Computed values

crystal; space group; case; method; remark; result; experiment
ordered Ga₀.₅Al₀.₅N; Cm; neutral vacant gallium site (Va_Ga) (site 1 of 3), relative to the pure elements, supercell of 24 atoms; r²SCAN; doubtful: it includes the strain energy of another functional's geometry; formation energy 7.3 eV; -
LiSbSe₂; P4/nmm; 2D sheet, 1 ML; HSE06; doubtful: the step to a band edge, which was taken from another method's bands, may not hold here; ionization potential 4.6 eV; -
BiScSTe₂; R3m; 2D sheet, 1 ML; r2SCAN+rVV10; -; cleavage energy 0.4 J/m²; -
Si₃GeSn₂; I4̄m2; (100) facet, H-terminated 8.3 Å slab; PBE0@PBE; -; electron affinity 3.0 eV; -
ThSi; P63/mmc; neutral Si vacancy, 32-atom cell; r²SCAN; -; "mean outward shift of the defect site's first shell of neighbours -0.037 Å; largest shift of a host atom 0.088 Å"; -
Ge2AsP; Cm; sheet, 1 layer; PBE0@PBE; doubtful; electron affinity 3.1 eV; -
LuScAlN₃; Imm2; (010) facet, 4.5 Å thick layer; r²SCAN; -; electron affinity 2.0 eV; -
HfZrSnSe6; -; neutral Hf vacancy in a sheet, 36-atom cell; PBE; -; work function 6.0 eV; -
CdHgZn₃S₅; R3m; (112̄0) facet, 3.9 Å thick layer; PBE; doubtful: it includes the strain energy of another functional's geometry; surface energy 0.3 J/m²; -
Sn4Sb2BrCl; P2/m; -; PBE; -; energy of mixing from Sn2SbCl and Sn2SbBr in the R-3m structure 2.205 meV/atom; -
KFe2As2; I4/mmm; (101) surface, 7.2 Å film; PBE; -; "density of states within about 0.2 eV of the Fermi level 0.750 states/eV per atom; spin polarisation near the Fermi level -49.97 %; largest spin moment on one atom 2.255 μB"; -
PbCdTe₂; R3̄m; bismuth-on-lead substitution (Bi_Pb), 1/7 substitution; SevenNet-l3i5 (machine-learned potential); -; substitution energy 0.4 eV; -
O3-NaScO2; R-3m; (11-20) surface, 9.4 Å film; PBEsol; -; electron affinity 1.5 eV; -
TaP4; P4/mmm; (101) surface, 10.8 Å film; r²SCAN; -; work function 4.8 eV; -
Al₃PSb₂; I4̄m2; germanium-on-phosphorus substitution (Ge_P), 1/5 substitution; SCAN; doubtful: it includes the strain energy of another functional's geometry; substitution energy 1.7 eV; -
Ga4Al2As5P; P1; -; r²SCAN; -; "density 4.571 g/cm³; mean distance to the nearest neighbour 2.417 Å; lattice constant a 6.878 Å; lattice constant b 6.879 Å; lattice constant c 7.657 Å; mean distance from P to its 4 nearest neighbours 2.383 Å"; -
Li₂RhPtGa₄; R3̄m; neutral rhodium-on-lithium antisite defect (Rh_Li), 32-atom supercell; r2SCAN+rVV10; -; density of states within about 0.4 eV of the Fermi level 0.299 states/eV per atom; -
GeSi₂N₄; Pm; oxygen-on-nitrogen substitution (O_N) (site 4 of 8), 1/16 substitution; PBEsol; -; substitution energy 0.8 eV; -
ZrGeO₄; Pmn2₁; -; PBEsol; -; mean electron effective mass 0.76 electron masses; -
MoSeTe; P6₃mc; 2D sheet, 3 ML; PBE+D3(BJ); doubtful; ionization potential 5.4 eV; -
B2 NiAl; -; (110) facet, 12.1 Å thick layer; PBE; doubtful: it includes the strain energy of another functional's geometry; surface energy 1.5 J/m²; -
cubic InP; F4̄3m; (110) facet, 8.3 Å thick layer; HSE06@PBE; -; theoretical band gap 1.9 eV; bulk InP (F-43m): band gap = 1.34 eV (298 K)
SnSb₂Te₄; R3̄m; 2D sheet, 2 ML; r²SCAN; -; ionization potential 4.7 eV; -
RuNiGe₂; P2₁; -; PET-OMat-S (machine-learned potential); -; formation energy -0.3 eV per atom; -